DFT results

According to r2SCAN+rVV10, a nanosheet of Ag₂HfCl₆ in P3̄1m (4 layers thick) has an ionization energy of 7.04 eV.
According to HSE06, an arsenopyrite-type FeAsTe(010) slab (6.0 Å thick film) has an ionization energy of 5.69 eV.
According to r2SCAN, an ordered GaP₀.₈As₀.₂(100) slab in I4̄m2 (3.9 Å thick film) has an ionization energy of 5.62 eV.
According to r2SCAN, the (010) surface of Be2CdSe3 in Fdd2 (5.8 Å film) has an ionization energy of 5.90 eV.
According to SG4, a CaZrV₂O₈(100) slab in I4̄m2 (3.5 Å thick film) has an ionization energy of 6.95 eV.
At the r2SCAN level, an In₅PAs₂Sb₂(100) slab in Imm2 (8.8 Å thick film) shows an ionization energy of 5.04 eV.
According to sX-LDA, an ordered AlP₀.₅As₀.₅(100) slab in Pca2₁ (10.2 Å thick film) has an ionization energy of 6.01 eV.
At the LDA level, a nanosheet of ordered W₀.₄Mo₀.₆Se₂ in Cm (2 layers thick) (remark: doubtful) shows an ionization energy of 5.31 eV.
At the LDA level, an InAl₄As₂Sb₃(010) slab in Cm (6.4 Å thick film) shows an ionization energy of 5.20 eV.
According to PBEsol, a nanosheet of YZnPS has an ionization energy of 6.20 eV.
According to HSE06, the (100) surface of In2GaAl2As5 in C2 (13.9 Å film) has an ionization energy of 4.98 eV.
At the r2SCAN+D3(BJ) level, a Rb₂RhF₆(112̄0) slab in P3̄m1 (11.8 Å thick film) shows an ionization energy of 6.23 eV.
According to HSE06, the (010) surface of Ge4S2SeTe in P21/m (7.8 Å film) has an ionization energy of 4.96 eV.
According to mTASK, a sheet of ZrOTe in P4/nmm (2 layers) has an ionization energy of 5.31 eV.
At the r2SCAN level, the (11-20) surface of Sn2Ge3SeTe4 in R3m (6.5 Å film) (remark: doubtful: the cell's symmetry or starting geometry may have kept it from a lower structure) shows an ionization energy of 5.00 eV.
At the HISS level, the (001) surface of YScN2 in I41/amd (11.6 Å film) shows an ionization energy of 4.03 eV.
At the r2SCAN level, the (001) surface of LaVO4 in I41/a (5.9 Å film) shows an ionization energy of 7.08 eV.
According to r2SCAN, a HNiOCl(112̄0) slab in P6₃mc (5.0 Å thick film) has an ionization energy of 6.55 eV.
At the HISS+SOC level, a sheet of ZrGeSeTe3 in Cmc21 (2 layers) shows an ionization energy of 5.17 eV.
According to PBEsol, the (001) surface of KAuI4 in P21/c (13.5 Å film) has an ionization energy of 5.49 eV.
At the HSE06+D3 level, a sheet of HfSeH2 in R-3m (2 layers) shows an ionization energy of 5.94 eV.
At the LDA level, a nanosheet of Hf₂TiS₂Se₄ shows an ionization energy of 5.79 eV.
According to r2SCAN+D3(BJ), the (010) surface of Ba3MoO6 in C2/m (9.1 Å film) (remark: doubtful: the cells may differ in a second way, such as a distortion that only some of them made, so their differences needn't come from the stated change) has an ionization energy of 4.86 eV.
At the TASK level, a ScAsSe(001) slab in Pnma (18.1 Å thick film) shows an ionization energy of 4.73 eV.